Calculated properties

baddeleyite-type hafnium dioxide, substitutional C on the O site next to substitutional Y on the Hf site, charge +2, spin 1/2, on the O site with 3 Hf at a mean 2.08 Å, about C1 symmetry, nucleus: O with 4 Hf at 2.12 to 2.28 Å, 2.56 Å from the atom with the most spin
functional: PBEsol on HSE06 geometries
isotropic ¹⁷O hyperfine coupling a: -7.56 MHz
axial ¹⁷O hyperfine coupling b (A∥ = a + 2b): -2.68 MHz
quadrupole coupling eQVzz/h of ¹⁷O: -1.06 MHz
net spin on the atom (in its Voronoi cell): 0.022 electrons

α-Al2O3 (space group R-3c), Ge on Al's site next to Ge on Al's site, charge +1, spin 1/2, about C3 symmetry, nucleus: O with 2 Al at 1.85 to 1.88 Å and 1 Ge at 1.93 Å, 2.25 Å from the atom with the most spin, mean of 3 alike
functional: DD-PBE0 on HSE06 geometries
remark: this charge is never the stable one
isotropic ¹⁷O hyperfine coupling a: -60.1 MHz
axial ¹⁷O hyperfine coupling b (A∥ = a + 2b): -11.3 MHz
net spin on the atom (in its Voronoi cell): 0.070 electrons

monoclinic zirconium oxide, substitutional F on the O site next to substitutional Nb on the Zr site, charge 0, spin 1, on the O site with 3 Zr at a mean 2.09 Å, about C1 symmetry, nucleus: O with 3 Zr at 2.14 to 2.24 Å and 1 Nb at 2.18 Å, 2.18 Å from the atom with the most spin
functional: DD-PBE0 on HSE06 geometries
isotropic ¹⁷O hyperfine coupling a: 2.23 MHz
axial ¹⁷O hyperfine coupling b (A∥ = a + 2b): 1.51 MHz
quadrupole coupling eQVzz/h of ¹⁷O: -1.42 MHz
net spin on the atom (in its Voronoi cell): 0.058 electrons